one incorporated water molecule, molecular or as an OH pair, in amorphous Ga-Zn-O with atomic ratio Ga:Zn = 1:1, at a site beside a void where it rests at charge 0 as two hydroxyls, with O bonded to Ga at 1.92 Å, Zn at 2.12 Å, and O bonded to Zn at 2.07 Å, Zn at 2.13 Å, Zn at 2.20 Å, Fermi level at the conduction band minimum, against water vapour by HISS (remark: a learned potential made the glass; not checked against measurements, and a related check on crystals missed; without dispersion; one site in one model; includes a lasting rearrangement of the glass) → formation energy (charge 0) -1.50 eV
F interstitial in amorphous In-Ga-Zn-O (In:Ga:Zn = 1:3:2), mean over 5 sites with 1 Ga + 1 Zn around the defect's anion, Fermi level at the conduction band minimum, against ½F2 by HSE (remark: a learned potential made the glass; not checked against measurements) → formation energy (charge -1) -3.46 eV
C-for-Si substitution near the SiO2/Si3N4 interface, 1.8 Å into the amorphous SiO2 from interface 2, at a site bonded to 1 N + 3 O, Fermi level at the VBM of amorphous Si3N4, against graphite and Si by r²SCAN (remark: one site in one model; includes a wider rearrangement of the stack; its depth differs with its charge; not checked against measurements) → formation energy (charge -1) 8.99 eV, formation energy (charge -2) 11.00 eV
oxygen vacancy close to the interface between SiO2 and the polar faces of 4H-SiC (model 3), 3.2 Å into the amorphous SiO2 from interface 1, the Si face, (0001), of 4H-SiC against SiO2, at a site bonded to 2 Si, Fermi level at the VBM of 4H-SiC, against O2 molecules by r²SCAN (remark: one site in one model; not checked against measurements) → formation energy (charge +2) 6.78 eV, formation energy (charge +1) 6.91 eV, formation energy (charge 0) 5.78 eV, formation energy (charge -1) 10.94 eV, formation energy (charge -2) 14.13 eV
adsorbed CH3CH2C on Al-terminated Ni2Al3(10-11) by RPBE//rev-vdW-DF2 (remark: the same calculation in rev-vdW-DF2 missed its lab check) → formation energy (against CH4(g) and H2(g)) 2.32 eV
cyclic CH2CH2CH2CHCH2CH2CHCH adsorbed on the Ir(100) surface by rev-vdW-DF2 (remark: this method missed its lab check) → formation energy (against CH4(g) and H2(g)) 5.26 eV
adsorbed CHNH on Al-terminated NiAl(100) by RPBE//rev-vdW-DF2 (remark: the same calculation in rev-vdW-DF2 missed its lab check) → formation energy (against CH4(g), NH3(g) and H2(g)) 0.56 eV
Rh(100) with adsorbed CHCHCCHCCH by RPBE//rev-vdW-DF2 (remark: the same calculation in rev-vdW-DF2 missed its lab check) → formation energy (against CH4(g) and H2(g)) 7.32 eV
CH3C(O)CHC(CH2)O on the Al/Cu-terminated η2-CuAl(001) surface, with a the longest and b the shortest cell axis by rev-vdW-DF2 (remark: this method missed its lab check) → formation energy (against CH4(g), H2O(g) and H2(g)) 2.71 eV
Cu(CH3C(O)CHC(CH2)O) adsorbed on Al/Cu-terminated θ-CuAl2(101) by r²SCAN+rVV10//rev-vdW-DF2 (remark: the same calculation in rev-vdW-DF2 missed its lab check; some starts fell apart, so it may be short-lived) → formation energy (against Cu(s), CH4(g), H2O(g) and H2(g)) 4.76 eV
Ge on Si's site near the interface of SiO2 on Si0.75Ge0.25(001) strained to Si, 2.2 Å into the amorphous SiO2 from interface 1, at a site bonded to 4 O, Fermi level at the VBM of Si0.75Ge0.25, against Ge and Si by HSE (remark: one site in one model; not checked against measurements) → formation energy (charge 0) 3.69 eV
hydrogen interstitial close to the amorphous HfO2/amorphous In2O3 interface, within amorphous In2O3, 2.3 Å off interface 1, attached to 1 O in charge state q = +1, to 2 In in charge state q = -1, electron chemical potential at the VBM of a-In2O3, H2 molecules as reference by r²SCAN (remark: one site in one model; includes a wider rearrangement of the stack; not checked against measurements) → formation energy (charge +1) -2.35 eV
AlCpCl adsorbed on Al/Ru-terminated RuAl(110) by optB88-vdW//rev-vdW-DF2 (remark: the same calculation in rev-vdW-DF2 missed its lab check; an adsorbate's ring lies on the surface, and has nearly left its metal; some starts fell apart, so it may be short-lived) → formation energy (against Al(s), CH4(g), HCl(g) and H2(g)) 1.90 eV
adsorbed SiH2OCH(CH3)2 on Si/Ti-terminated Ti5Si3(0001) by r²SCAN+rVV10//rev-vdW-DF2 (remark: the same calculation in rev-vdW-DF2 missed its lab check; run without spin, with rev-vdW-DF2's change with spin added; the program warned about an electronic state) → formation energy (against CH4(g), H2O(g), SiH4(g) and H2(g)) -1.10 eV
atomic O adsorbed on Ru(0001) precovered with 1.3 hfac per nm², 1.59 nm² cell, hfac: hexafluoroacetylacetonate by rev-vdW-DF2 (remark: this method missed its lab check on clean surfaces) → formation energy (against H2O(g) and H2(g)) -0.71 eV
interstitial H near the Al2O3/In-terminated InAs(001) interface, 0.1 Å into the amorphous Al2O3 from interface 2, the lower cation-terminated (001) face of InAs against Al2O3, bonded to 1 O at charge +1, bonded to 1 O at charge -1, Fermi level at the VBM of InAs, against H2 molecules by HISS (remark: one site in one model; includes a wider rearrangement of the stack; an unsure charge correction; not checked against measurements) → formation energy (charge +1) -1.37 eV
VN (space group P-6m2), neutral N vacancy, rich limits set by the pure elements or spontaneous vacancies, ignoring other compounds by optB86b-vdW on r²SCAN geometries (remark: not checked against measurements; may not be converged with the cell's size) → formation energy (N-rich) 3.89 eV
an O vacancy near the interface of HfSiO4 on Si(001), 1.2 Å into the amorphous HfSiO4 from interface 2, the lower (001) face of Si against HfSiO4, at a site bonded to 1 Hf + 1 Si, Fermi level at the VBM of Si, against O2 molecules by HISS (remark: one site in one model; not converged with the cell's size; a lower structure may be missing; not checked against measurements) → formation energy (charge +2) 6.16 eV
Si vacancy near the Al2O3/Si(001) interface, depth 4.6 Å into Si measured from interface 1, the upper Si(001) face facing Al2O3, site bonded to 4 Si, Fermi energy at the Si VBM, μ_Si referenced to Si by HISS (remark: one site in one model; a nearby site is lower; a lower state of another sort isn't counted; includes a wider rearrangement of the stack; not converged with the cell's size; not checked against measurements) → formation energy (charge 0) 3.80 eV, formation energy (charge -1) 5.18 eV
F-doped amorphous Ga-Zn-O (one F_O, Ga:Zn = 1:2), n-type limit (E_F at the CBM), ½F2 and ½O2 reservoirs, O site with pre-defect bonds to Zn of 1.95, 1.97, 2.00 and 2.02 Å by r²SCAN (remark: a learned potential made the glass; not checked against measurements; one site in one model; includes a lasting rearrangement of the glass) → formation energy (charge +1) -1.42 eV
C atom on the mixed Ni/Si-terminated NiSi(111) surface bearing 8.6 CO/nm², periodic surface cell of 1.16 square nanometres by RPBE//rev-vdW-DF2 (remark: the same calculation in rev-vdW-DF2 missed its lab check on clean surfaces; the surface itself rearranges) → formation energy (against CH4(g) and H2(g)) 2.31 eV, change in adsorption energy from the clean surface (positive if weaker) 0.04 eV
adsorbed SiCl2CH3 on Co/Si-terminated CoSi2(110) by r²SCAN+rVV10//rev-vdW-DF2 (remark: the same calculation in rev-vdW-DF2 missed its lab check) → formation energy (against CH4(g), SiH4(g), HCl(g) and H2(g)) -2.71 eV
H interstitial in amorphous In-Ga-Sn-O (In:Ga:Sn = 1:1:1), averaged across sites, E_F at the CBM, relative to half the H2 energy by HSE06 (relaxed in HSE06) (remark: a learned potential made the glass; not checked against measurements; some of its traps are shallow in r2SCAN, and may ionise in a larger cell) → formation energy (charge -1) 0.19 eV
H interstitial close to the SiO2/Si(001) interface, 1.5% biaxially compressed, 5.7 Å from interface 1 on the amorphous SiO2 side, Fermi level at the Si VBM, H2 molecules as reference, 1 O neighbours (q = +1), 1 Si neighbours (q = -1) by HISS (remark: one site in one model; its depth differs with its charge; not checked against measurements) → formation energy (charge -1) 2.99 eV